Simulation summary

DFT-r2SCAN run on amorphous phase of In-Ga-Zn-O with 10:1:1 cation stoichiometry, O atom (bonded to 3 In and 1 Zn; 3.13 Å from the defect) at an O vacancy with one H 3.6 Å away (charge -1; as H on metal; the missing O was bonded to 3 In and 1 Zn; the metals nearest to the vacant site are In at 1.7 Å, In at 2.0 Å, In at 2.3 Å, In at 3.5 Å and In at 3.9 Å) (remark: such values missed their lab check; a learned potential made the glass; it may ionize in a larger cell; metals trap two of the electrons, and in HSE06 such forms are almost never as stable as charge +1; the sign means little, as η is near 1) finished: ¹⁷O quadrupolar coupling constant C_Q = -2.30 MHz, electric field gradient asymmetry parameter = 0.99
DFT-r2SCAN run on amorphous phase of In-Ga-Zn-O with 3:2:1 cation stoichiometry, O atom (bonded to 1 Ga and 2 Zn; 3.07 Å from the defect) at an O vacancy with one H 2.8 Å away (charge -1; as H on metal; the missing O was bonded to 4 In; the metals nearest to the vacant site are In at 1.7 Å, In at 2.0 Å, In at 2.2 Å, In at 2.4 Å and Ga at 3.4 Å) (remark: such values missed their lab check; a learned potential made the glass; it may ionize in a larger cell; metals trap two of the electrons, and in HSE06 such forms are almost never as stable as charge +1) finished: ¹⁷O quadrupolar coupling constant C_Q = 4.83 MHz, electric field gradient asymmetry parameter = 0.34
HSE06 on r2SCAN geometries run on a-Ga2O3, O atom (bonded to 3 Ga; 2.99 Å from the defect) at an O vacancy holding two H (charge +2; as one H on metal and a hydroxyl; the missing O was bonded to 3 Ga; nearest metals Ga at 1.9 Å, Ga at 2.3 Å, Ga at 2.5 Å, Ga at 2.7 Å and Ga at 2.9 Å) (remark: such values missed their lab check; a learned potential made the glass) finished: ¹⁷O quadrupolar coupling constant C_Q = 5.90 MHz
LAK on r2SCAN geometries run on amorphous phase of In-Ga-Zn-O with 2:1:2 cation stoichiometry, O atom (bonded to 1 Ga and 2 Zn; to 1 In, 1 Ga and 1 Zn without the defect; 3.29 Å from the defect) at interstitial H (charge -1; as a hydroxyl; nearest metals Zn at 2.4 Å, In at 2.5 Å, Zn at 2.7 Å, In at 2.9 Å and In at 3.0 Å) (remark: such values missed their lab check; a learned potential made the glass; it may ionize in a larger cell; metals trap two of the electrons, and in HSE06 such forms are almost never as stable as charge +1) finished: ¹⁷O quadrupolar coupling constant C_Q = 4.61 MHz
HSE06 on r2SCAN geometries run on amorphous GaZnO_x (Ga/Zn = 1/5), O atom (bonded to 1 Ga and 2 Zn; 2.86 Å from the defect) at an O vacancy holding two H (charge +2; as one H on metal and a hydroxyl; the missing O was bonded to 4 Zn; nearest metals Zn at 1.9 Å, Zn at 1.9 Å, Zn at 2.3 Å, Zn at 2.9 Å and Zn at 3.1 Å) (remark: such values missed their lab check; a learned potential made the glass) finished: ¹⁷O quadrupolar coupling constant C_Q = 3.98 MHz
DFT-r2SCAN run on amorphous GaZnO_x (Ga/Zn = 2/1), O atom (bonded to 2 Ga and 1 Zn; 2.83 Å from the defect) at interstitial H (charge -1; as H on metal; nearest metals Ga at 1.6 Å, Ga at 2.5 Å, Ga at 2.9 Å, Ga at 3.0 Å and Ga at 3.2 Å) (remark: such values missed their lab check; a learned potential made the glass; usually not the lowest form at this charge) finished: ¹⁷O quadrupolar coupling constant C_Q = 6.06 MHz, electric field gradient asymmetry parameter = 0.34
HSE06 on r2SCAN geometries run on amorphous InZnO_x (In/Zn = 1/3), O atom (bonded to 2 In and 1 Zn; 3.97 Å from the defect) at an O vacancy with one H 2.2 Å away (charge -1; as H on metal; the missing O was bonded to 1 In and 3 Zn; the metals nearest to the vacant site are Zn at 1.6 Å, In at 1.9 Å, Zn at 2.1 Å, Zn at 2.2 Å and Zn at 3.2 Å) (remark: such values missed their lab check; a learned potential made the glass; the structure isn't a minimum in HSE06; it may ionize in a larger cell; metals trap two of the electrons, and in HSE06 such forms are almost never as stable as charge +1; the sign means little, as η is near 1) finished: ¹⁷O quadrupolar coupling constant C_Q = 4.09 MHz
DFT-r2SCAN run on amorphous InGaO_x (In/Ga = 1/5), O atom (bonded to 3 Ga; 2.60 Å from the defect) at interstitial H (charge +1; as a hydroxyl; nearest metals Ga at 2.3 Å, In at 2.6 Å, Ga at 2.7 Å, In at 2.9 Å and In at 2.9 Å) (remark: such values missed their lab check; a learned potential made the glass) finished: ¹⁷O quadrupolar coupling constant C_Q = 5.62 MHz, electric field gradient asymmetry parameter = 0.76
LAK on r2SCAN geometries run on amorphous In-Zn oxide (In:Zn = 5:1), O atom (bonded to 4 In; 2.98 Å from the defect) at interstitial H (charge -1; as a hydroxyl; nearest metals In at 2.6 Å, In at 2.6 Å, In at 2.7 Å, Zn at 2.9 Å and In at 2.9 Å) (remark: such values missed their lab check; a learned potential made the glass; it may ionize in a larger cell; metals trap two of the electrons, and in HSE06 such forms are almost never as stable as charge +1; includes a lasting rearrangement of the glass) finished: ¹⁷O quadrupolar coupling constant C_Q = -1.73 MHz
DFT-r2SCAN run on amorphous phase of In-Ga-Zn-O with 3:1:1 cation stoichiometry, O atom (bonded to 2 In and 1 Ga at 1.85 to 2.13 Å), defect-free, melt-quenched sample 5 (remark: such values missed their lab check; a learned potential made the glass; the sign means little, as η is near 1) finished: ¹⁷O quadrupolar coupling constant C_Q = -3.56 MHz, electric field gradient asymmetry parameter = 0.99
LAK on r2SCAN geometries run on amorphous In-Ga-Zn oxide (In:Ga:Zn = 1:4:1), O atom (bonded to 1 In and 2 Ga; 2.51 Å from the defect) at an O vacancy holding two H (charge 0; as two H on metals; the missing O was bonded to 2 Ga and 1 Zn; nearest metals Ga at 1.8 Å, Ga at 2.4 Å, Zn at 2.6 Å, Ga at 3.0 Å and Ga at 3.6 Å) (remark: such values missed their lab check; a learned potential made the glass; includes a lasting rearrangement of the glass) finished: ¹⁷O quadrupolar coupling constant C_Q = 4.44 MHz
LAK on r2SCAN geometries run on amorphous InGaO_x (In/Ga = 2/1), O atom (bonded to 3 In and 1 Ga; 3.24 Å from the defect) at interstitial H (charge +1; as a hydroxyl; nearest metals In at 2.3 Å, In at 2.5 Å, In at 2.8 Å, In at 2.8 Å and In at 2.8 Å) (remark: such values missed their lab check; a learned potential made the glass) finished: ¹⁷O quadrupolar coupling constant C_Q = -2.25 MHz